First-principles data

rev-vdW-DF2 predicts that Rh in place of one Ni atom 0.5 Å below the Ni/Si-terminated NiSi(111) surface (axes b < a < c) has a height of the rhodium atom over the uppermost atoms of the pristine surface of -0.40 angstrom, a deviation of the rhodium atom from the regular lattice position of 0.13 angstrom, a minimum Rh–Si interatomic distance of 2.33 angstrom, a minimum Rh–Ni interatomic distance of 2.69 angstrom, a net Bader charge of Rh of -0.95 e and a maximum host-atom displacement Δr$_{max}$ of 0.15 angstrom. rev-vdW-DF2 gives Rh_Ir in Ir(111) (site depth 4.4 Å) a height of the rhodium atom over the uppermost atoms of the pristine surface of -4.40 angstrom, a deviation of the rhodium atom from the regular lattice position of 0.01 angstrom, a minimum Rh–Ir interatomic distance of 2.72 angstrom, a net Bader charge of Rh of 0.10 e and a maximum host-atom displacement Δr$_{max}$ of 0.01 angstrom. rev-vdW-DF2 predicts that Rh in place of one Sc atom 2.6 Å below the Al/Sc-terminated Al3Sc(111) surface has a height of the rhodium atom over the uppermost atoms of the pristine surface of -2.94 angstrom, a deviation of the rhodium atom from the regular lattice position of 0.45 angstrom, a minimum Rh–Al interatomic distance of 2.51 angstrom, a net Bader charge of Rh of -2.24 e and a maximum host-atom displacement Δr$_{max}$ of 0.22 angstrom. rev-vdW-DF2 predicts that one Rh atom filling a single Ti vacancy 4.7 Å beneath the Si-terminated (111) facet of TiSi$_{2}$ (C54) (a < b < c setting) (remark: the clean surface is partly reconstructed) has a height of the rhodium atom over the uppermost atoms of the pristine surface of -4.77 angstrom, a deviation of the rhodium atom from the regular lattice position of 0.08 angstrom, a minimum Rh–Si interatomic distance of 2.51 angstrom, a net Bader charge of Rh of -0.76 e and a maximum host-atom displacement Δr$_{max}$ of 0.16 angstrom. rev-vdW-DF2 predicts that a single Rh-for-Cu substitution 1.0 Å under the terminating Al plane of θ-CuAl$_{2}$(001) has a height of the rhodium atom over the uppermost atoms of the pristine surface of -0.93 angstrom, a deviation of the rhodium atom from the regular lattice position of 0.05 angstrom, a minimum Rh–Al interatomic distance of 2.49 angstrom, a minimum Rh–Cu interatomic distance of 2.57 angstrom, a net Bader charge of Rh of -3.35 e and a maximum host-atom displacement Δr$_{max}$ of 0.16 angstrom. rev-vdW-DF2 gives Mo(110) with one top-layer Mo atom replaced by Rh a height of the rhodium atom over the uppermost atoms of the pristine surface of -0.07 angstrom, a deviation of the rhodium atom from the regular lattice position of 0.07 angstrom, a minimum Rh–Mo interatomic distance of 2.64 angstrom, a net Bader charge of Rh of -0.83 e and a maximum host-atom displacement Δr$_{max}$ of 0.07 angstrom.